With HSE06, we obtain for a Br atom occupying a S lattice site in Y5SnS4 [I4/m] (1-in-12 replacement) a substitution energy of 1.99 eV. Calculations on a Bi atom occupying a Mo lattice site (site 1 of 3) in Mo3VS3Te5 [P1] (1-in-6 replacement) with PET-OMat-S (machine-learned potential) (remark: doubtful: it includes the strain energy of another functional's geometry) yield a substitution energy of 3.64 eV.